We ran MACE-MPA-0 (machine-learned potential) on In2 N6 Sc3 Y1 [Pmmm] and found that its Voigt–Reuss–Hill shear modulus is 117.2 GPa, its polycrystalline Young's modulus (Hill) is 288.4 GPa, its maximum phonon frequency at Γ (simulation cell) is 583.2 1/cm, its excess enthalpy over a mechanical mixture of Pmmm Sc2InN3 and Pmmm Y2InN3 is 35.85 meV atom⁻¹, its VRH Poisson's ratio is 0.230 and its polycrystalline longitudinal elastic wave velocity vl is 7.511 km/s.
We ran PET-MAD-S 1.6 (machine-learned potential) on C3 Cd1 Mg2 N6 [C2/m] and found that its Voigt–Reuss–Hill shear modulus is 37.67 GPa, its polycrystalline Young's modulus (Hill) is 99.94 GPa, its maximum phonon frequency at Γ (simulation cell) is 2045 1/cm, its excess enthalpy over a mechanical mixture of R-3m MgCN2 and R-3m CdCN2 is 2.304 meV atom⁻¹, its VRH Poisson's ratio is 0.327 and its polycrystalline longitudinal elastic wave velocity vl is 6.614 km/s.
We ran PET-OMat-S+D3(BJ) (machine-learned potential) on Mg2 N6 Si3 Zn1 [Cm] and found that its Voigt–Reuss–Hill shear modulus is 87.18 GPa, its polycrystalline Young's modulus (Hill) is 221.6 GPa, its maximum phonon frequency at Γ (simulation cell) is 1029 1/cm and its excess enthalpy over a mechanical mixture of R3m ZnSiN2 and R3m MgSiN2 is -10.09 meV atom⁻¹.
We ran MACE-MPA-0 (machine-learned potential) on Mo7 N8 W1 [Pmm2] and found that its Voigt–Reuss–Hill shear modulus is 209.8 GPa, its polycrystalline Young's modulus (Hill) is 538.5 GPa and its VRH Poisson's ratio is 0.283.
We ran MACE-MPA-0 (machine-learned potential) on Ge1 N4 Si1 Zn2 [Pc] and found that its Voigt–Reuss–Hill shear modulus is 101.1 GPa, its polycrystalline Young's modulus (Hill) is 255.5 GPa, its maximum phonon frequency at Γ (simulation cell) is 839.4 1/cm, its excess enthalpy over a mechanical mixture of Pna21 ZnGeN2 and Pna21 ZnSiN2 is 2.029 meV atom⁻¹, its VRH Poisson's ratio is 0.264 and its polycrystalline longitudinal elastic wave velocity vl is 7.700 km/s.
When Ga3 In3 S2 Se4 [Cm] is calculated with SevenNet-l3i5+D3(BJ) (machine-learned potential), the Voigt–Reuss–Hill shear modulus is 12.07 GPa, the polycrystalline Young's modulus (Hill) is 31.83 GPa and the VRH Poisson's ratio is 0.318.
We ran SevenNet-l3i5 (machine-learned potential) on Ge3 S3 Se2 Sn2 [Cm] and found that its Voigt–Reuss–Hill shear modulus is 9.18 GPa, its polycrystalline Young's modulus (Hill) is 24.23 GPa, its maximum phonon frequency at Γ (simulation cell) is 245.5 1/cm, its VRH Poisson's ratio is 0.320, its polycrystalline longitudinal elastic wave velocity vl is 2.737 km/s and its transverse wave speed cT in a polycrystalline solid is 1.409 km/s.
When Al3 O6 Sc1 [R3] is calculated with SevenNet-l3i5 (machine-learned potential), the Voigt–Reuss–Hill shear modulus is 111.3 GPa, the polycrystalline Young's modulus (Hill) is 283.5 GPa, the elastic stiffness c11 is 385.6 GPa, the elastic stiffness c12 is 162.3 GPa, the elastic stiffness c13 is 112.4 GPa and the elastic stiffness c33 is 345.2 GPa.
When Al1 Co3 Fe2 [P-3m1] is calculated with EAM (force field), the Voigt–Reuss–Hill shear modulus is 65.83 GPa, the polycrystalline Young's modulus (Hill) is 174.1 GPa, the maximum phonon frequency at Γ (simulation cell) is 362.2 1/cm and the excess enthalpy over a mechanical mixture of Pm-3m CoFe and Pm-3m CoAl is -81.75 meV atom⁻¹.
We ran PET-OMat-S (machine-learned potential) on Co1 Ge1 Pt1 Si1 [Pmc21] and found that its Voigt–Reuss–Hill shear modulus is 65.92 GPa, its polycrystalline Young's modulus (Hill) is 174.2 GPa, its VRH Poisson's ratio is 0.321, its polycrystalline longitudinal elastic wave velocity vl is 4.918 km/s, its transverse wave speed cT in a polycrystalline solid is 2.525 km/s and its elastic Debye temperature θD is 347.4 K.
When In4 P3 Sb1 [P-43m] is calculated with PBEsol, the Voigt–Reuss–Hill shear modulus is 27.10 GPa, the polycrystalline Young's modulus (Hill) is 70.40 GPa, the elastic stiffness c11 is 82.58 GPa, the elastic stiffness c12 is 46.15 GPa, the elastic stiffness c44 is 35.37 GPa and the VRH Poisson's ratio is 0.299.
When Ni1 Pt1 Zr2 [P21/m] is calculated with MACE-MPA-0 (machine-learned potential), the Voigt–Reuss–Hill shear modulus is 41.55 GPa and the polycrystalline Young's modulus (Hill) is 113.0 GPa.